formula  space group  system  functional  strain along the (0001) plane normal [%]
Bi2Te3  R-3m  (0001)-plane biaxial strain: -1.5%  PBE+D3(BJ)  1.588